Simulation summary

Calculations on one adsorbed Hf atom on an Au(111) substrate with transition-state theory on PBEsol with r2SCAN+rVV10's prefactor (remark: the same calculation in r2SCAN+rVV10 missed its lab check on barriers; the adatom is metastable, as it's lower once it enters or rearranges the surface; the prefactor is assumed, and may be tenfold off) yield an exchange frequency per pathway with a surface atom at 25 °C of 4.3e+06 s⁻¹, an exchange frequency per pathway with a surface atom at 100 °C of 6.3e+07 s⁻¹, an exchange frequency per pathway with a surface atom at 250 °C of 1.3e+09 s⁻¹ and an exchange frequency per pathway with a surface atom at 400 °C of 7.4e+09 s⁻¹. With transition-state theory on RPBE, we obtain for a single Cu adatom on Al(111) with 0.25 ML Bi substituted into the top layer (remark: not checked against measurements; the search for paths was incomplete; a lower route may have been missed; a lower site may have been missed; the adatom is metastable, as it's lower once it enters or rearranges the surface; the adatom is partly embedded, or the surface buckles under it; the added element's arrangement is assumed; the prefactor is assumed, and may be tenfold off; only a scale, as the barrier is under 3 kT) an exchange frequency per pathway with a surface atom at 25 °C of 1.7e+12 s⁻¹, an exchange frequency per pathway with a surface atom at 100 °C of 2.7e+12 s⁻¹, an exchange frequency per pathway with a surface atom at 250 °C of 5.1e+12 s⁻¹ and an exchange frequency per pathway with a surface atom at 400 °C of 7.8e+12 s⁻¹. Calculations on one adsorbed Pd atom on an Mo(211) substrate with transition-state theory on PBEsol with r2SCAN+rVV10's prefactor (remark: the same calculation in r2SCAN+rVV10 missed its lab check on barriers; the prefactor is assumed, and may be tenfold off) yield an exchange frequency per pathway with a surface atom at 25 °C of 1.5e-16 s⁻¹, an exchange frequency per pathway with a surface atom at 100 °C of 6.3e-11 s⁻¹, an exchange frequency per pathway with a surface atom at 250 °C of 0.00016 s⁻¹ and an exchange frequency per pathway with a surface atom at 400 °C of 0.59 s⁻¹. Calculations on a single Cu adatom on Ag(110) with transition-state theory on PBEsol with r2SCAN+rVV10's prefactor (remark: the same calculation in r2SCAN+rVV10 missed its lab check on barriers; the prefactor is assumed, and may be tenfold off) yield an exchange frequency per pathway with a surface atom at 25 °C of 6.1e+06 s⁻¹, an exchange frequency per pathway with a surface atom at 100 °C of 8e+07 s⁻¹, an exchange frequency per pathway with a surface atom at 250 °C of 1.5e+09 s⁻¹ and an exchange frequency per pathway with a surface atom at 400 °C of 7.7e+09 s⁻¹.